Q: What does HSE give for nitrogen substituting for oxygen near the interface of amorphous SiO2 on amorphous InGaZnO4 (interface 1, depth 3.0 Å into a-InGaZnO4, CN(Ga) = 1, CN(In) = 1, CN(Zn) = 2) (remark: one site in one model; one charge is only metastable; the glass itself may hold the carrier; includes a wider rearrangement of the stack; not converged with the cell's size; an unsure charge correction; its depth differs with its charge; this method missed its lab check; includes rebonding)?
A: The vertical level above valence band of amorphous InGaZnO4 (charge +3 to +4) is 0.42 eV, the relaxation energy after the vertical transition (charge +3 to +4) is 2.21 eV and the mass-weighted displacement ΔQ between the charge states (+4/+3) is 27.9 amu^½ Å.